DFT results

Compound & Symmetry & System & Theory & Remark & m$_{e}$* [m0] \\
\hline
POI3 & Pmn21 & - & r2SCAN+D3(BJ) & - & 2.06 \\
CuNCO & Cm & - & TASK & doubtful & 1.97 \\
Sr$_{4}$N$_{2}$HBr & R$\bar{3}$m & - & TASK & - & 0.90 \\
Bi$_{6}$O$_{8}$Se & R$\bar{3}$ & cell parameters taken from Bi$_{6}$O$_{8}$S & LAK & - & 0.47 \\
BeP$_{2}$ & P2$_{1}$/c & at p = 5 GPa & DFT (r2SCAN) & doubtful & 0.42 \\
Hg$_{2}$Zn$_{5}$S$_{7}$ & I$\bar{4}$m2 & - & hybrid DFT (HSE06) & - & 0.20 \\
Tl2Cu2STe & Amm2 & - & hybrid DFT (HSE06) & - & 0.25 \\
Mg$_{4}$ZnS$_{4}$Se & P1 & - & N12 & - & 0.25 \\
Ca$_{3}$In$_{2}$O$_{6}$ & I4/mmm & - & hybrid DFT (HSE06) & - & 0.34 \\
PbZnS$_{2}$O$_{8}$ & P$\bar{3}$ & - & DFT (PBEsol) & - & 0.79 \\
HfWO$_{5}$ & C2/m & ε_[001] = +1%, uniaxial & DFT (r2SCAN) & doubtful & 1.35 \\
C$_{6}$H$_{5}$FN$_{2}$ & P$\bar{1}$ & at p = 6 GPa & rVV10 & doubtful: this method may have relaxed the cell to another structure than the given one & 4.26 \\